Computed values

Compound; Symmetry; Theory; Coupling between nearest neighbours by PBEsol with its own U and V (positive if antiferromagnetic) [meV]
lanthanum nickel manganese oxide; Fm-3m; PBEsol with its own U and V; -22.64